Calculated properties

We ran PET-OMat-S (machine-learned potential) on Ga2AlPSb2 in P3m1 and found that its enthalpy of formation is -0.17 eV per atom. When CTaZr in P3m1 is calculated with DFT-PBEsol, the enthalpy of formation is -0.60 eV per atom. When CaZnGa2Si in Imm2 is calculated with DFT (r2SCAN), the enthalpy of formation is -0.35 eV per atom. We ran DFT (LDA) on CaGe2Zn in R-3m and found that its enthalpy of formation is -0.27 eV per atom. When Ba3OSi in Imma is calculated with hybrid DFT (HSE06), the enthalpy of formation is -1.27 eV per atom. When TiSi3C4 in Pmm2 is calculated with r²SCAN-L, the enthalpy of formation is -0.21 eV per atom. When Ge2PbSi2 in Imm2 is calculated with PET-OMAD-S (machine-learned potential), the enthalpy of formation is 0.21 eV per atom. We ran hybrid DFT (HSE06) on GeLa2Li2Mg2Si3 in C2 and found that its enthalpy of formation is -0.56 eV per atom. When Cr3N in P6_322 is calculated with RPA@r²SCAN, the enthalpy of formation is -0.27 eV per atom. We ran hybrid DFT (HSE06) on C2HfN2Ti3 in I4/mmm and found that its enthalpy of formation is -1.41 eV per atom. We ran DFT (r2SCAN) on Co7Mn in Fm-3m and found that its enthalpy of formation is -0.03 eV per atom. We ran DFT (LDA) on CGe3PbSi2Sn in Cm (remark: doubtful: it includes the strain energy of another functional's geometry) and found that its enthalpy of formation is 0.37 eV per atom. We ran WC on Ti3V in Cmcm (remark: doubtful: it includes the strain energy of another functional's geometry) and found that its enthalpy of formation is 0.06 eV per atom. When Ga2Al2N3P in Pmm2 is calculated with DFT (LDA) (remark: doubtful: it includes the strain energy of another functional's geometry), the enthalpy of formation is -0.84 eV per atom. When Al4Ce2GeSiZn2 in Amm2 is calculated with DFT-PBEsol, the enthalpy of formation is -0.40 eV per atom. We ran PET-OMat-S (machine-learned potential) on Cd2Hg2S3Se in P3m1 and found that its enthalpy of formation is -0.38 eV per atom. We ran PET-OMat-S (machine-learned potential) on AgLaZn2 in Fm-3m and found that its enthalpy of formation is -0.27 eV per atom. When Ca2GeHg2Si in P-6m2 is calculated with DFT (r2SCAN), the enthalpy of formation is -0.47 eV per atom. We ran r²SCAN+D3(BJ) on CaCO3 in C2/m and found that its enthalpy of formation is -2.43 eV per atom. When CaCO3 (calcite, R-3c) is measured, the formation enthalpy is -1206.9 kJ/mol. When GaIn4N2Sb3 in R3m is calculated with DFT (r2SCAN), the enthalpy of formation is 0.14 eV per atom. We ran DFT (r2SCAN) on Ba2FN2 in C2/c and found that its enthalpy of formation is -1.71 eV per atom. We ran PET-OMat-S (machine-learned potential) on WCoIr in Imm2 and found that its enthalpy of formation is -0.12 eV per atom. When LaSeTeY in R3m is calculated with DFT (r2SCAN), the enthalpy of formation is -1.93 eV per atom. We ran SOGGA on BeCd2Te4Zn in R3m and found that its enthalpy of formation is -0.27 eV per atom.